According to DFT-PBEsol, TaNbAsP in No. 44 has a maximum first-shell bond length around phosphorus of 2.547 Å.
At the DFT-PBEsol level, ordered In0.25Ga0.75P in No. 8 (+3.6% biaxial strain in the (100) plane) shows a maximum first-shell bond length around phosphorus of 2.565 Å and an ε⊥ (normal to the (100) plane) of -1.660 %.
According to DFT (r2SCAN), β-CrPO4 (-1.5% biaxial strain in the (001) plane) (remark: not the ground state) has a maximum first-shell bond length around phosphorus of 1.569 Å and an ε⊥ (normal to the (001) plane) of 1.292 %.
According to DFT (r2SCAN), maricite NaMnPO4 in Pnma (-0.5% biaxial strain in the (100) plane) (remark: not the ground state) has a maximum first-shell bond length around phosphorus of 1.556 Å and an ε⊥ (normal to the (100) plane) of 0.534 %.
According to DFT-PBE, InP3O9 in No. 9 (+0.8% biaxial strain in the (001) plane) has a maximum first-shell bond length around phosphorus of 1.614 Å and an ε⊥ (normal to the (001) plane) of -0.557 %.
According to rev-vdW-DF2, Mn2P2S3Se3 in No. 8 (-1.5% biaxial strain in the (001) plane) has a maximum first-shell bond length around phosphorus of 2.230 Å and an ε⊥ (normal to the (001) plane) of 0.709 %.
According to DFT-PBEsol, LiFePO4 in Pnma (+1% uniaxial strain along [100]) (remark: not the ground state) has a maximum first-shell bond length around phosphorus of 1.569 Å and an avg. transverse strain εT of -0.255 %.
According to DFT-PBE, CoAsP in No. 4 (-2.4% biaxial strain in the (001) plane) has a maximum first-shell bond length around phosphorus of 2.415 Å.
At the rev-vdW-DF2 level, AlB5N4P2 in No. 8 (at 2 GPa) shows a maximum first-shell bond length around phosphorus of 1.876 Å and a volumetric change of -7.019 %.
At the DFT-PBEsol level, MnP-type FeP in No. 62 (+1% biaxial strain in the (010) plane) shows a maximum first-shell bond length around phosphorus of 2.588 Å and an ε⊥ (normal to the (010) plane) of -0.933 %.
At the DFT-PBEsol level, TaNb2P3 in Fdd2 (+1.5% biaxial strain in the (001) plane) shows a maximum first-shell bond length around phosphorus of 2.548 Å and an ε⊥ (normal to the (001) plane) of -1.370 %.
According to DFT-PBEsol, Mn2PCl in No. 8 (+2.4% biaxial strain in the (001) plane) has a maximum first-shell bond length around phosphorus of 2.314 Å and an ε⊥ (normal to the (001) plane) of -0.328 %.